formula	space group	case	theory	remark	result
zircon-type hafnium silicate	-	Cl-on-O substitution (Cl_O), μi = μi(pure element) for every species	rev-vdW-DF2 with HSE06 band edges	not converged with the cell's size; not checked against measurements	midgap formation energy 5.06 eV; favoured charge state with the Fermi energy at the middle of the band gap 1 e
amorphous WO3 with 4.1 OH per nm² (a model of tungsten's native oxide)	-	reaction [C2H5O]* + MoO2Cl2 → Cl* + [C2H5O]MoO2Cl at a full inhibitor layer of ethanol (bound by EtOH + OH* → C2H5O* + H2O; 3.4 per nm²), less one molecule per cell,, 1.46 nm² cell, gas at 10 Pa	transition-state theory on HSE06-D3(BJ)//r²SCAN+rVV10	not checked against measurements; from a constrained structure, not a true saddle; one patch of a glass that a learned potential made; the true top may be higher; with estimated vibrations	log10 of the net rate per site in s⁻¹ at 250 °C, for this reaction in the absence of competing ones -3.5; log10 of the net rate per site in s⁻¹ at 400 °C, for this reaction in the absence of competing ones -2.9; log10 of the net rate per site in s⁻¹ at 550 °C, for this reaction in the absence of competing ones -2.5
amorphous InGaZnO4	-	O atom (bonded to 2 Ga and 1 Zn; 2.96 Å from the defect) at an O vacancy holding one H (charge +1; as H on metal; the missing O was bonded to 1 In, 1 Ga and 2 Zn; nearest metals Ga at 1.9 Å, In at 2.3 Å, Zn at 2.6 Å, Zn at 3.1 Å and In at 3.6 Å)	r2SCAN meta-GGA	not checked against measurements; a learned potential made the glass; includes a lasting rearrangement of the glass; without the cell's charged background, about 0.2 eV higher per unit of positive charge; with the core hole its sign may differ	ΔEB(O 1s, initial state) with respect to the pristine-film O average -0.05 eV; initial-state contribution to the O 1s binding energy shift, referenced to the same atom with no defect present -0.25 eV
CH₃C(CH₂)NCCHN* → CH₂C(CH₂)NCCHN* + H* step on the Ni-terminated δ-Ni₂Si(100) slab (axes b < a < c)	-	-	optB88-vdW//rev-vdW-DF2	not checked against measurements	reaction energy E_rxn, non-interacting separate adsorbates 0.30 eV
reaction IrO(cod)* → IrO* + cod* on Ir(111)	-	cod: 1,5-cyclooctadiene	r²SCAN+rVV10//rev-vdW-DF2	this method puts whole depositions too far uphill	reaction energy E_rxn, non-interacting separate adsorbates 0.05 eV
bare Pt(111)	-	one impact of a neutral 14.3 eV Xe atom, incident at 45° from the normal, on a line that passes 1.63 Å from Pt at the top and 1.95 Å from Pt at the top, slab at 0 K, depths below the host's highest atom, negative above it	r²SCAN molecular dynamics	one trajectory, not a mean	Ek(slab) after 296.7 fs 2.25 eV
bare monoclinic ZrO2(-111)	-	ordered monolayer of the thiol C18H38S (R-SH → RS* + H*, R = octadecyl, H* on a surface anion), 2.25 molecules per nm², 1 per cell	BEEF-vdW on rev-vdW-DF2 geometries	this kind of calculation missed its lab check; such changes were mostly too negative	ΔΦ (vacuum level shift, no band bending) -0.64 eV
4H-silicon carbide	-	interstitial Ta atom (Taᵢ), 4H polytype, charge 0, spin 1/2, about C3v symmetry, nucleus: Si with 4 C at 1.78 to 2.01 Å and 1 Ta at 2.25 Å, 2.25 Å from the atom with the most spin, mean of 3 alike	HSE06 hybrid DFT	the isotropic part lacks core polarization	Fermi-contact hyperfine coupling a for silicon-29 10.6 MHz; ²⁹Si anisotropic hyperfine parameter b (with A∥ = a + 2b) -1.78 MHz
electron-induced ion-pair dissociation of gaseous GeF₄(PH₃) into PH₃⁺ and GeF₄⁻	-	-	ωB97M-V//ωB97X-D3(BJ)	not checked against measurements	thermodynamic energy threshold E_thr at 0 K 8.42 eV
β-Sn (101)[010] symmetric tilt grain boundary	-	-	r2SCAN meta-GGA	r2SCAN puts another bulk phase lower	maximum interstitial hole radius (hole center to nearest nucleus) 2.57 Å
reaction Ti(C2H5)CpCl2* + H* → TiCpCl2* + C2H6* on Al-terminated Al3Ti(110)	-	-	harmonic transition-state theory on RPBE//rev-vdW-DF2	a bond is so stretched that an adsorbate may be little more than its pieces; the barrier may be far too high, as the path may not begin at the reactant's lowest pose; the path may not begin at the reactant's pose	common logarithm of the rate constant of the forward reaction in s⁻¹ per site, at 200 °C and unit coverages 5.9; common logarithm of the rate constant of the forward reaction in s⁻¹ per site, at 300 °C and unit coverages 7.2; common logarithm of the rate constant of the forward reaction in s⁻¹ per site, at 400 °C and unit coverages 8.0
Ca-substituted perovskite BaZrO₃ (6 Ca on Ba sites per 8 formula units)	-	disorder modeled by one quasirandom supercell at zero stress	r²SCAN+rVV10	not checked against measurements; the perovskite cell's tilts and polarity may come from its cation order	E_form from 0.25 perovskite-type BaZrO₃ and 0.75 perovskite-type CaZrO₃ 140.6 meV per formula unit
tetragonal rubidium silver fluoride RbAgF₃	I4/mcm, #140	structure optimized with r2SCAN	r²SCAN + Boltzmann transport with a constant mean free path	not checked against measurements	transverse orbital magnetoresistance Δρ/ρ at Bλ = 100 T nm (averaged over three axes) 1.3 %; transverse orbital magnetoresistance Δρ/ρ at Bλ = 1000 T nm (averaged over three axes) 40 %; orbital Δρ/ρ (B ∥ I, three-axis average, Bℓ = 100 T nm) 0.64 %; orbital Δρ/ρ (B ∥ I, three-axis average, Bℓ = 1000 T nm) 13 %
molybdenum	-	Mo-vacancy-assisted migration of Mo-site Pt, path: the lowest for long-range travel	DFT (PBEsol)	a rival form or path lies close; this method missed its lab check	lowest principal value of the migration dipole tensor, P_saddle − ⟨P_ground⟩ with the ground state averaged over its orientations (positive when it dilates the lattice) -4.0 eV; ΔP2 (ΔP1 ≤ ΔP2 ≤ ΔP3), principal values of the saddle-point elastic dipole minus the orientation-averaged ground-state dipole, positive = expansive 0.7 eV; max. principal value of the migration dipole tensor, transition state minus orientational average of the ground state (> 0 for expansion) 4.7 eV
gaseous CuCl(vtms)	-	vtms: vinyltrimethylsilane	PBE0-D3(BJ)	-	molecular dipole 5.94 D; HOMO energy level -7.28 eV; computed energy difference between the LUMO and the HOMO 5.40 eV; ZPVE 410.1 kJ mol⁻¹; absolute entropy at 298 K (standard state) 477 J/(mol K); strongest infrared absorption peak, harmonic wavenumber 869 cm-1
cubic carbon	Fd3̄m, #227	intrinsic Frank partial, 1/3⟨111⟩ partial dislocation, line along ⟨110⟩, fault in the (111) plane, core configuration of lowest energy found, periodic dipoles with 11 Å between cores	r2SCAN meta-GGA	not checked against measurements	θ_min (dislocation core) 90 degrees; maximum bond angle at the dislocation core 145 degrees; min. ΔV_Voronoi/V_bulk at the core -12.0 %; most positive relative deviation of a core atom's Voronoi cell volume from its bulk value 27.9 %